low-cristobalite SiO2(101) (single-silanol coverage: 4.9 nm⁻²), band of the rock of CH3 bonded to Si (mixed with the antisymmetric Si-C stretch of CH3 bonded to Si; the 2nd highest in wavenumber of 3 such; 2 modes per cell) at the reacting site before the step O-SiMe3* + [AlMe2(OiPr)]2 → O-Al2Me3(OiPr)2* + SiMe4 (earlier: SiMe3(NMe2) binds at O-H and loses NMe2 as HNMe2), 1.6 nm² cell | PBEsol (remark: not checked against measurements) | infrared intensity per cell for polarization perpendicular to the surface 0.2 km/mol